Computed values

| Formula | System | Method | Result |
|---|---|---|---|
| second transition state in the aqueous cleavage of the Si-Si bond of Si(SiH3)(CH3)(OH)-SiH3 (a cluster model of silicon with carbon) by OH⁻ | 3 further explicit waters, etchant at 1 mol/L, associative path; at this point: Si-Si breaks | B3LYP-D4/C-PCM | Si-Si bond distance (bond to the leaving group) 2.692 Å; abs(ν_imag) 115 cm-1 |
| first transition state in the aqueous cleavage of the Si-Si bond of SiF2-Si on an edge of a ten-atom cage cut from silicon and capped with H, as on a (100) face (a cluster model of silicon) by HF | 3 further explicit waters, etchant at 1 mol/L, associative path; at this point: Si-F forms and H transfer | B3LYP-D4/C-PCM | Si-Si bond distance (bond to the leaving group) 2.344 Å; abs(ν_imag) 173 cm-1; silicon–fluorine separation along the forming bond 2.394 Å; forming bond–leaving group bond angle 82 deg |
| the transition state in the aqueous cleavage of the Si-Si bond of SiH2-Si on an edge of a ten-atom cage cut from silicon and capped with H, as on a (100) face (a cluster model of silicon) by HF | 3 further explicit waters, etchant at 1 mol/L, direct path with no adduct; at this point: Si-F forms, Si-Si breaks and 3 H transfers | B3LYP-D4/C-PCM | Si-Si bond distance (bond to the leaving group) 3.451 Å; abs(ν_imag) 865 cm-1; silicon–fluorine separation along the forming bond 1.657 Å; forming bond–leaving group bond angle 170 deg |
| the intermediate in the aqueous cleavage of the Si-Si bond of Si(OSiH3)(SiH3)2-SiH3 (a cluster model of silicon under its native oxide) by HF2⁻ | 3 further explicit waters, etchant at 1 mol/L, direct path with no adduct; at this point: with the bond broken and a new group on the center | B3LYP-D4/C-PCM | Si-Si bond distance (bond to the leaving group) 3.847 Å; new-bond length d(Si–F) 1.649 Å; bond angle between the newly attached and departing groups 173 deg |
| gaseous Si(SiMe3)Cl3 | - | PBE0-D3(BJ) | Si-Si distance (centre to ligand) 2.339 Å; d_Si-Cl (central atom-ligand bond) 2.055 Å; q_IAO of the central Si 0.83 e; Q_Bader of the central Si 1.68 e |
| the first transition state in the aqueous cleavage of the Si-Si bond of Si(OH)2-Si on an edge of a ten-atom cage cut from silicon and capped with H, as on a (100) face (a cluster model of silicon) by F⁻ | 3 further explicit waters, etchant at 1 mol/L, associative path; at this point: Si-F forms | B3LYP-D4/C-PCM | Si-Si bond distance (bond to the leaving group) 2.397 Å; abs(ν_imag) 142 cm-1; silicon–fluorine separation along the forming bond 2.169 Å; forming bond–leaving group bond angle 173 deg |
| the intermediate in the aqueous oxidation of the Si-Si bond of Si(OH)3-SiH3 (a cluster model of silicon) by H2O2 | no further explicit waters, etchant at 1 mol/L, multistep oxidation; at this point: adduct | B3LYP-D4/C-PCM | Si-Si bond distance (bond to the leaving group) 2.383 Å |
| second transition state in the aqueous oxidation of the Si-Si bond of SiH2(OH)-SiH2CH3 (a cluster model of carbon-doped silicon) by H2O2 | 3 further explicit waters, etchant at 1 mol/L, multistep oxidation; at this point: Si-O forms, Si-Si breaks, O-O breaks and H transfer | B3LYP-D4/C-PCM | Si-Si bond distance (bond to the leaving group) 2.417 Å; abs(ν_imag) 468 cm-1 |
| transition state in the aqueous cleavage of the Si-Si bond of SiH(SiH3)2-SiH3 (a cluster model of silicon) by water (helped by HF) | 3 further explicit waters, etchant at 1 mol/L, direct path with no adduct; at this point: Si-O forms, Si-Si breaks and 5 H transfers | B3LYP-D4/C-PCM | Si-Si bond distance (bond to the leaving group) 3.339 Å; abs(ν_imag) 425 cm-1; silicon–oxygen separation along the forming bond 1.720 Å; forming bond–leaving group bond angle 179 deg |
| second intermediate in the aqueous cleavage of the Si-Si bond of SiH2-SiH2 in the ring SiH2(SiH2)5 (a cluster model of amorphous silicon) by OH⁻ | 3 further explicit waters, etchant at 1 mol/L, associative path; at this point: with the bond broken and a new group on the center | B3LYP-D4/C-PCM | Si-Si bond distance (bond to the leaving group) 4.154 Å; new-bond length d(Si–O) 1.667 Å; bond angle between the newly attached and departing groups 45 deg |
| first intermediate in the aqueous cleavage of the Si-Si bond of Si(AsH2)(SiH3)(OH)-SiH3 (a cluster model of silicon with arsenic) by HF2⁻ | 3 further explicit waters, etchant at 1 mol/L, associative path; at this point: adduct | B3LYP-D4/C-PCM | Si-Si bond distance (bond to the leaving group) 2.346 Å; new-bond length d(Si–F) 1.795 Å; bond angle between the newly attached and departing groups 94 deg |
| second intermediate in the aqueous cleavage of the Si-Si bond of SiH2(OH)-Si(SiH3)2GeH3 (a cluster model of SiGe) by OH⁻ | 3 further explicit waters, etchant at 1 mol/L, associative path; at this point: with the bond broken and a new group on the center | B3LYP-D4/C-PCM | Si-Si bond distance (bond to the leaving group) 4.145 Å |
| first intermediate in the aqueous cleavage of the Si-Si bond of Si(OH)3-SiH3 (a cluster model of silicon) by NH3 | 3 further explicit waters, etchant at 1 mol/L, associative path; at this point: adduct | B3LYP-D4/C-PCM | Si-Si bond distance (bond to the leaving group) 2.359 Å; new-bond length d(Si–N) 2.052 Å; bond angle between the newly attached and departing groups 91 deg |
| SiH₂(OH)–Si(SiH₃)(GeH₃)₂ in an aqueous environment | unreacted, with the bond to be attacked shown as a dash | B3LYP-D4/C-PCM | Si-Si bond distance (bond to the leaving group) 2.343 Å |
| second transition state in the aqueous cleavage of the Si-Si bond of SiH(SiH3)(OH)-SiH3 (a cluster model of silicon) by water | 3 further explicit waters, in pure water, associative path; at this point: Si-Si breaks | B3LYP-D4/C-PCM | Si-Si bond distance (bond to the leaving group) 3.360 Å; abs(ν_imag) 63 cm-1 |
| the first transition state in the aqueous cleavage of the Si-Si bond of Si(OSiH3)(SiH3)2-SiH3 (a cluster model of silicon under its native oxide) by water | 3 further explicit waters, in pure water, associative path; at this point: Si-O forms and 2 H transfers | B3LYP-D4/C-PCM | Si-Si bond distance (bond to the leaving group) 2.349 Å; abs(ν_imag) 172 cm-1; silicon–oxygen separation along the forming bond 2.023 Å; forming bond–leaving group bond angle 85 deg |